Computed values

r2SCAN+D4 run on SrCdZnAs2 (P3m1), +3% biaxial strain in the (0001) plane, other dimensions held (remark: without LO-TO splitting) finished: highest-frequency Γ mode without LO–TO splitting = 174 cm⁻¹